Calculated properties

r2SCAN-D4/SMD//B3LYP-D4 gives the aqueous cleavage of the Si-Br bond of Si(SiH3)3-Br (a cluster model of silicon after a halogen's etch) by water (helped by F⁻) (3 further explicit waters, etchant at 1 mol/L, associative path) (remark: this method missed its lab check; rough, as its top isn't a saddle) a Gibbs energy barrier at 25 °C (largest rise from the reactants or any minimum reached first) of 26.4 kJ/mol and a log10 of the Eyring rate per bond in s⁻¹ (25 °C, 1 mol/L of etchant) of 8.2.
ωB97M-V/C-PCM//B3LYP-D4 predicts that the aqueous oxidation of the Si-H bond of SiF3-H by H2O2 with HCl (3 further explicit waters, etchant at 1 mol/L, its parts already together, multistep oxidation) (remark: this method missed its lab check) has a Gibbs energy barrier at 25 °C (largest rise from the reactants or any minimum reached first) of 107.3 kJ/mol and a log10 of the Eyring rate per bond in s⁻¹ (25 °C, 1 mol/L of preassociated etchant) of -6.0.
r2SCAN-D4/SMD//B3LYP-D4 predicts that the aqueous cleavage of the Ge-Si bond of GeH2(SiH3)-SiH3 (a cluster model of SiGe) by F⁻ (2 further explicit waters, etchant at 1 mol/L, direct path with no adduct) (remark: this method missed its lab check; ωB97M-V's barriers for Ge and SiGe are far above those from measured etch rates) has a Gibbs energy barrier at 25 °C (largest rise from the reactants or any minimum reached first) of 159.0 kJ/mol and a log10 of the Eyring rate per bond in s⁻¹ (25 °C, 1 mol/L of etchant) of -15.1.
ωB97M-V/SMD//B3LYP-D4 predicts that the hydrolysis of the Ge-Ge bond in Ge(GeH3)(OH)2-GeH3 (a cluster model of germanium) in aqueous solution (no further explicit waters, etchant at 1 mol/L, an alternative to the lowest path found, direct path with no adduct) (remark: this method missed its lab check; ωB97M-V's barriers for Ge and SiGe are far above those from measured etch rates) has a Gibbs energy barrier at 25 °C (largest rise from the reactants or any minimum reached first) of 167.9 kJ/mol.
LC-ωPBE-D3(BJ)/SMD//B3LYP-D4 predicts that wet-etch cleavage of the Si-C bond of SiF3-CH2OH by F⁻ in water (cluster stand-in for an as-deposited or plasma-exposed low-k film) (3 further explicit waters, etchant at 1 mol/L, associative path) (remark: this method missed its lab check) has a Gibbs energy barrier at 25 °C (largest rise from the reactants or any minimum reached first) of 123.6 kJ/mol and a log10 of the Eyring rate per bond in s⁻¹ (25 °C, 1 mol/L of etchant) of -8.9.
DLPNO-CCSD(T)/CBS//B3LYP-D4 plus ωB97M-V/SMD solvation gives HF attack on the Si-Si bond of SiH(NH2)2-SiH3 in water (cluster model of silicon-rich silicon nitride) (3 further explicit waters, etchant at 1 mol/L, associative path) (remark: this method missed its lab check; probably overstates the barrier, as another protonated group would leave first) a Gibbs energy barrier at 25 °C (largest rise from the reactants or any minimum reached first) of 66.7 kJ/mol and a log10 of the Eyring rate per bond in s⁻¹ (25 °C, 1 mol/L of etchant) of 1.1.
LC-ωPBE-D3(BJ)/SMD//B3LYP-D4 gives the aqueous cleavage of the Si-O bond of Si(OH)F2-OH by two HF (3 further explicit waters, etchant at 1 mol/L, its parts already together, associative path) (remark: this method missed its lab check) a Gibbs energy barrier at 25 °C (largest rise from the reactants or any minimum reached first) of 44.2 kJ/mol and a log10 of the Eyring rate per bond in s⁻¹ (25 °C, 1 mol/L of preassociated etchant) of 5.1.
LC-ωPBE-D3(BJ)/SMD//B3LYP-D4 gives the breaking of the W-O bond in a cluster model of WO3, WO2(OH)-OWO2OH, on reaction with H3PO4 in the aqueous phase (no further explicit waters, etchant at 1 mol/L, an alternative to the lowest path found, a path on which the metal first binds the new group) (remark: this method missed its lab check; the metal has fewer neighbors than in many solids, so may react far more easily than its film; the metal may hold too few waters; ωB97M-V's barriers on metals are below measured ones; forms with a further bridge, which can be much lower, were left out) a Gibbs energy barrier at 25 °C (largest rise from the reactants or any minimum reached first) of 37.0 kJ/mol.